Simulation summary

r2SCAN+rVV10 run on VSb₂I₂ (R3̄m, rhombohedral) finished: magnetic moment per atom = 0.00 μB/atom
r2SCAN meta-GGA run on CaCoN (P4₂/mmc, tetragonal) finished: magnetic moment per atom = 0.00 μB/atom
r2SCANh run on Mg₂₃SnN₁₆ (P1, triclinic) finished: magnetic moment per atom = 0.00 μB/atom
HSE06 hybrid DFT run on ZnInGaO₄ (P2/m, monoclinic) finished: magnetic moment per atom = 0.00 μB/atom
HSE06 hybrid DFT run on SiN (P-3m1) finished: magnetic moment per atom = 0.00 μB/atom
r2SCAN meta-GGA run on Cs₃Ir₂H₉ (R3̄c, rhombohedral) finished: magnetic moment per atom = 0.00 μB/atom
r2SCAN+U run on rutile-type CoF₂ finished: magnetic moment per atom = 0.00 μB/atom
r2SCAN meta-GGA run on NiSe (F4̄3m, cubic) finished: magnetic moment per atom = 0.00 μB/atom
r2SCAN meta-GGA run on Cu29Se16 (Pm) finished: magnetic moment per atom = 0.00 μB/atom
r2SCAN meta-GGA run on Np₄Tc₇Ge₆ (Im3̄m, cubic) finished: magnetic moment per atom = 0.48 μB/atom
r2SCAN+rVV10 run on SbTeF7 (P1) finished: magnetic moment per atom = 0.00 μB/atom
r2SCAN meta-GGA run on GaCrO₃ (C2/m, monoclinic) finished: magnetic moment per atom = 0.00 μB/atom
r2SCAN meta-GGA run on HfPdGe (F-43m) finished: magnetic moment per atom = 0.00 μB/atom
r2SCAN meta-GGA run on Fe₄Ir₃Al (Pmmm, orthorhombic) finished: magnetic moment per atom = 1.74 μB/atom
DFT-LDA run on ZrIrHg (Cmcm, orthorhombic) finished: magnetic moment per atom = 0.00 μB/atom
r2SCANh run on MgAu₂P₂S₆ (C2, monoclinic) finished: magnetic moment per atom = 0.00 μB/atom
HSE06 hybrid DFT run on CdZnSi2P4 (I-4) finished: magnetic moment per atom = 0.00 μB/atom
r2SCAN meta-GGA run on YCoSi₃ (I4mm, tetragonal) finished: magnetic moment per atom = 0.00 μB/atom
r2SCAN meta-GGA run on Cu₇Ge (P6̄m2, hexagonal) finished: magnetic moment per atom = 0.00 μB/atom
r2SCAN+rVV10 run on Na4P2Se6 (C2/m) finished: magnetic moment per atom = 0.00 μB/atom
r2SCAN meta-GGA run on RaGe (P2₁2₁2₁, orthorhombic) finished: magnetic moment per atom = 0.00 μB/atom
r2SCAN meta-GGA run on Ta₇C₆Bi₂ (P3̄m1, trigonal) finished: magnetic moment per atom = 0.00 μB/atom
r2SCAN+rVV10 run on WHg₇As₇P₆ (R3, rhombohedral) finished: magnetic moment per atom = 0.00 μB/atom
r2SCAN meta-GGA run on Ca₂Fe₉Al₈ (R3̄m, rhombohedral) finished: magnetic moment per atom = 0.00 μB/atom